h-magnesia by DFT (r2SCAN) (remark: doubtful: it includes the strain energy of another functional's geometry) -> formation energy -2.98 eV/atom [observed: MgO (Fm-3m): formation enthalpy = -601.6 kJ/mol]
Tl2LiSbI6 (Fm-3m) by DFT (r2SCAN) -> formation energy -0.78 eV/atom
Al4PSb3 (Pmm2) by DFT-LDA -> formation energy -0.27 eV/atom
TiSiO4 (C2) by WC (remark: doubtful: it includes the strain energy of another functional's geometry) -> formation energy -2.88 eV/atom
CdCl2-type CdBr2 (R-3m) by SCAN (remark: doubtful: it includes the strain energy of another functional's geometry) -> formation energy -1.15 eV/atom [observed: formation enthalpy = -314.8 kJ/mol (298 K)]
La3YAl4O12 (Im-3m) by DFT (PBEsol) -> formation energy -3.38 eV/atom
Ni2AgSn (Fm-3m) by DFT (PBEsol) -> formation energy -0.10 eV/atom
Ru2Rh (Immm) by SevenNet-l3i5 (machine-learned potential) -> formation energy 0.06 eV/atom
Ca4ZrCr3O12 (Cmmm) by PBE+U -> formation energy -2.79 eV/atom
Nb2Se5 (P2/m) by DFT (PBEsol) -> formation energy -0.39 eV/atom
La2Ba2CuO6 (I4/mmm) by MACE-MPA-0 (machine-learned potential) -> formation energy -2.63 eV/atom
Mg2MnAlO5 (Ima2) by PBE+U -> formation energy -2.77 eV/atom
ZrTiSiGe (Pmmm) by PET-OMat-S (machine-learned potential) -> formation energy -0.52 eV/atom
Sc2TiSiO7 (Cm) by SevenNet-l3i5 (machine-learned potential) -> formation energy -3.22 eV/atom
Al4In7GaN12 (P3m1) by DFT (PBEsol) -> formation energy -0.43 eV/atom
Mg2Pb2Se3Te (P3m1) by DFT (r2SCAN) -> formation energy -0.86 eV/atom